{"formula": "La4GeAs2", "sg": "I-42d", "xc": "r²SCAN+rVV10", "shear modulus [GPa]": 30.3, "Young's modulus [GPa]": 78.4, "Poisson ratio": 0.29, "density [g/cm³]": 6.57, "hydrostatic bulk modulus [GPa]": 63.3, "universal anisotropy index": 0.12}
{"formula": "NiPd6Pt2", "sg": "C2/m", "xc": "DFT (r2SCAN)", "plasma frequency [eV]": 4.80, "rms Fermi velocity [×10⁵ m/s]": 3.43, "resistivity times mean free path [×10⁻¹⁶ Ω m²]": 9.27, "lowest plasma frequency [eV]": 4.39, "highest plasma frequency [eV]": 5.08, "resistivity times mean free path along best axis [×10⁻¹⁶ Ω m²]": 8.53}
{"formula": "La2NiAu3Al4", "sg": "P-4m2", "xc": "DFT (r2SCAN)", "states at the Fermi level [per eV per atom]": 0.57}
{"formula": "AsP", "sg": "P2/m", "xc": "r²SCAN+rVV10", "elastic constant (C11) [GPa]": 37.6, "elastic constant (C12) [GPa]": 38.6, "elastic constant (C13) [GPa]": -2.2, "elastic constant (C22) [GPa]": 161, "elastic constant (C23) [GPa]": 3.0, "elastic constant (C33) [GPa]": 50.9}
{"formula": "Rb2ReOCl5", "sg": "I4mm", "xc": "r²SCAN+rVV10", "mean Bader charge (Rb) [e]": 0.88, "mean Bader charge (Re) [e]": 2.10, "mean Bader charge (O) [e]": -0.78, "mean Bader charge (Cl) [e]": -0.61}
{"formula": "InGaSn3", "sg": "P2_1/m", "xc": "DFT (r2SCAN)", "elastic constant (C11) [GPa]": 51.2, "elastic constant (C12) [GPa]": 32.5, "elastic constant (C13) [GPa]": 37.8, "elastic constant (C22) [GPa]": 64.7, "elastic constant (C23) [GPa]": 29.2, "elastic constant (C33) [GPa]": 45.2}
{"formula": "Ag4SnBr6", "sg": "Cm", "xc": "r²SCAN+rVV10", "volume [Å³ per atom]": 26.4}
{"formula": "Mn2GaC MAX phase", "sg": "P6_3/mmc", "xc": "DFT (r2SCAN)", "mean Bader charge (Mn) [e]": 0.83, "mean Bader charge (Ga) [e]": -0.29, "mean Bader charge (C) [e]": -1.36}
{"formula": "C8H24N6NiO4", "sg": "P-1", "xc": "r²SCAN+rVV10", "electron effective mass [electron masses]": 20.00}
{"formula": "CsLaHgS3", "sg": "Cmcm", "xc": "r²SCAN+rVV10 shifted to the HSE06 gap", "refractive index at 589 nm (along a)": 2.40, "refractive index at 589 nm (along b)": 2.28, "refractive index at 589 nm (along c)": 2.47}
{"formula": "C7H17NO7S", "sg": "P-1", "xc": "hybrid DFT (HSE06)", "calculated least direct gap [eV]": 7.23, "calculated band gap with spin-orbit coupling [eV]": 7.22}
{"formula": "Bi3TaO7", "sg": "P-1", "xc": "DFT (r2SCAN)", "electrons per atom (filled shells, Bi 6s)": 1.7, "band centre from the valence band top (filled shells, Bi 6s) [eV]": -8.22, "electrons per atom (filled shells, Bi 6p)": 1.3, "band centre from the valence band top (filled shells, Bi 6p) [eV]": -3.80, "electrons per atom (filled shells, Ta 5d)": 2.3, "band centre from the valence band top (filled shells, Ta 5d) [eV]": -4.02}
{"formula": "YPd14Sn", "sg": "P4/mmm", "xc": "DFT (r2SCAN)", "volume [Å³ per atom]": 15.7}
{"formula": "FeCo", "sg": "Cmmm", "xc": "DFT (r2SCAN)", "permittivity at 633 nm (ε1)": -1.1, "permittivity at 633 nm (ε2)": 17}
{"formula": "NaLa(CO3)2", "sg": "Pmc21", "xc": "DFT (r2SCAN)", "electrons per atom (filled shells, O 2p)": 4.7, "band centre from the valence band top (filled shells, O 2p) [eV]": -3.07}
{"formula": "La2Pt4Ga3Sn", "sg": "P-4m2", "xc": "DFT (r2SCAN)", "unscreened plasma energy of free electrons [eV]": 4.37, "least unscreened plasma energy over polarisations [eV]": 2.75, "lowest plasmon [eV]": 13.18, "plasmonic quality −ε1/ε2 at 633 nm": 0.42, "sunlight absorbed by an opaque piece [%]": 38, "daylight through a 10 nm film [%]": 33}
{"formula": "Pt5Zn2Al", "sg": "Pbam", "xc": "DFT (r2SCAN)", "reflectance (450 nm) [%]": 60, "reflectance (550 nm) [%]": 65, "reflectance (633 nm) [%]": 68, "reflectance (650 nm) [%]": 69}
{"formula": "Y3Mg4Cu2", "sg": "C2/m", "xc": "DFT (r2SCAN)", "reflectance (450 nm) [%]": 55, "reflectance (550 nm) [%]": 60, "reflectance (633 nm) [%]": 63, "reflectance (650 nm) [%]": 63}
{"formula": "ordered NaI0.2Br0.8", "sg": "I4/mmm", "xc": "r²SCAN+rVV10", "hole mass (in the ab plane) [m_e]": 0.95}
{"formula": "Mg2Fe3P", "sg": "R-3m", "xc": "DFT (r2SCAN)", "states at the Fermi level [per eV per atom]": 0.67}
{"formula": "Rb2TlAlCl6", "sg": "P2_1/c", "xc": "r²SCAN+rVV10", "field gradient Vzz (Al) [×10²¹ V/m²]": 0.198, "field gradient's asymmetry (Al)": 0.77, "quadrupole coupling size (Al) [MHz]": 0.701, "highest NQR line (Al) [MHz]": 0.193}
{"formula": "ScCu5Ga2", "sg": "P4/mmm", "xc": "DFT (r2SCAN)", "shear modulus [GPa]": 48.0, "Young's modulus [GPa]": 128, "Poisson ratio": 0.33, "density [g/cm³]": 7.76, "hydrostatic bulk modulus [GPa]": 126, "universal anisotropy index": 2.9}
{"formula": "Na4Y3MoO8", "sg": "R-3m", "xc": "r²SCAN+U", "magnetic moment [μB per atom]": 0.00}
{"formula": "Sr2PdCu3Ga4", "sg": "P-4m2", "xc": "DFT (r2SCAN)", "absorption of a small sphere in water (400 to 700 nm) [μm²/μm³]": 29, "absorption of a small sphere in water (700 to 1350 nm) [μm²/μm³]": 3.6}
{"formula": "Ca2Ni3B6", "sg": "Cmmm", "xc": "DFT (r2SCAN)", "nearest neighbours (B–B) [Å]": 1.72, "nearest neighbours (Ni–B) [Å]": 2.13, "nearest neighbours (Ca–B) [Å]": 2.73}
{"formula": "SrLaSn", "sg": "P6_3/mmc", "xc": "DFT (r2SCAN)", "permittivity at 633 nm (ε1)": 9.0, "permittivity at 633 nm (ε2)": 20}
{"formula": "Mg3(BO3)2", "sg": "R-3c", "xc": "DFT (r2SCAN)", "energy above hull [meV/atom]": 172, "cohesive energy [eV/atom]": 5.85, "density [g/cm³]": 3.12, "expt.": "Mg3(BO3)2 (kotoite, Pnnm): density = 3.11 g/cm³"}
{"formula": "VCrRu", "sg": "Amm2", "xc": "DFT (r2SCAN)", "volume [Å³ per atom]": 13.2}
{"formula": "NaCr5Se8", "sg": "C2/m", "xc": "DFT (r2SCAN)", "elastic constant (C44) [GPa]": 25.5, "elastic constant (C55) [GPa]": 26.9, "elastic constant (C66) [GPa]": 30.9, "elastic constant (C15) [GPa]": 7.0, "elastic constant (C25) [GPa]": 3.0, "elastic constant (C35) [GPa]": 9.2}
{"formula": "C8H10O4", "sg": "P2_1/c", "xc": "r²SCAN+rVV10 shifted to the HSE06 gap", "refractive index at long wavelengths": 1.85, "electronic permittivity": 3.44, "refractive index at 589 nm": 2.02, "birefringence at long wavelengths": 0.404, "birefringence at 589 nm": 0.596, "Abbe number": 4.2}
{"formula": "CdZn2S3", "sg": "Cc", "xc": "DFT (r2SCAN)", "field gradient Vzz (Cd) [×10²¹ V/m²]": 1.41, "field gradient's asymmetry (Cd)": 0.51}
{"formula": "ScRhAl2", "sg": "Pnma", "xc": "DFT (r2SCAN)", "resistivity times mean free path along worst axis [×10⁻¹⁶ Ω m²]": 76.2}